First-principles data

MoTaN2 (space group P6_3/mmc, #194), neutral Ta-site vacancy, 32-atom cell, from the pure elements / PET-OMat-S (machine-learned potential) / formation energy 2.92 eV
wurtzite CdSe (space group P63mc), (11-20) surface, 6.4 Å film / PBEsol / IP 5.85 eV [experiment: CdSe (P63mc): ionisation energy = 6.65 eV]
HfTi2CN2 (space group P-3m1, #164), neutral interstitial N, 24-atom cell / PBEsol / mean density of states in a window of roughly ±0.4 eV centred on EF 0.261 states/eV per atom
4Hb-TaSe2 (space group P63/mmc), sheet, 1 layer / r2SCAN / mean density of states in a window of roughly ±0.2 eV centred on EF 0.565 states/eV per atom
CoMnP (space group Pnma, #62), (010) surface, 6.8 Å film / PBEsol / work function 4.64 eV
Al5PAs4 (space group R3m), (11-20) surface, 8.0 Å film / r2SCAN (remark: doubtful: it includes the strain energy of another functional's geometry) / surface energy 0.87 J/m^2
magnesium niobate (space group P-42_1m, #113) / PBE / a 4.759 angstrom / lattice parameter c 9.375 angstrom / density 4.788 g/cc / mean NN distance 1.935 angstrom / shortest interatomic distance d_min 1.835 angstrom [experiment: MgNb2O6 (magnocolumbite, Pbcn): density = 4.99 g/cm³]
Bi2Sb2Se3Te3 (space group C2/m), sheet, 2 layers / PBE+D3(BJ) / cleavage energy 0.45 J/m^2
CrMoC2 (space group P-3m1, #164) / PBEsol / cell volume per atom 9.3 Å³ per atom
spinel cobalt orthosilicate / PBE / net magnetization 0.86 Bohr magnetons per atom
W2CTa (space group R-3m, #166), Al dopant on a Ta site, 1 in 7 / PBEsol / substitution energy -0.47 eV
edgarbaileyite (Hg6Si2O7), atomically thin sheet, 2 layers / PBE+D3(BJ) / calculated E_gap 1.71 eV
PtTiZr2Si4 (space group Pm, #6) / PBE / ΔHf -0.64 eV per atom
ScNaRbCsF6 (space group F-43m, #216) / PBEsol / cell volume per atom 16.4 Å³ per atom
iron platinum, (110) slab, about 8 Å thick / PBE / work function 4.94 eV
δ′-Ti2N (space group I41/amd), (110) surface, 10.2 Å film / PBEsol / mean NN distance 1.997 angstrom / geometric slab thickness excluding atomic radii 8.601 angstrom / shortest interatomic distance d_min 1.915 angstrom
WC-type molybdenum phosphide / WC / mean density of states in a window of roughly ±0.2 eV centred on EF 0.384 states/eV per atom / ⟨vF⟩ 6.291 10⁵ m/s
VHfO4 (space group Pmc2_1, #26) / PBE / mean density of states in a window of roughly ±0.4 eV centred on EF 0.215 states/eV per atom / spin polarization around the Fermi energy 84.75 % / largest single-site spin moment (m_max) 1.024 Bohr magnetons
Mo (space group Im-3m), (001) surface, 9.4 Å film / PET-MAD-S 1.6 (machine-learned potential) / surface energy 3.36 J/m^2 [experiment: Mo (Im-3m): mean surface energy = 1.96 J/m² (at melting point)]
NbC, (001) film, about 9 Å thick / PBE / mean density of states in a window of roughly ±0.2 eV centred on EF 0.413 states/eV per atom
gaspéite (nickel carbonate), Cu dopant on a Ni site, 1 in 8 / PBEsol / total magnetization of the cell 1 Bohr magnetons / largest single-site spin moment (m_max) 1.516 Bohr magnetons
ordered In0.8Ga0.2P (space group R3m, #160) / SevenNet-0+D3(BJ) (machine-learned potential) / second-order elastic constant C44 23.94 GPa
manganese(II) oxide (space group R-3m, #166) / vdW-DF / calculated largest energy gap near the Fermi level 1.257 eV / calculated gap between the highest occupied and lowest unoccupied levels 1.257 eV [experiment: MnO (Fm-3m): band gap = 3.6 eV (298 K)]
HfSi2N4 (space group P2_1/m, #11) / GFN1-xTB (tight binding) / calculated E_gap 1.36 eV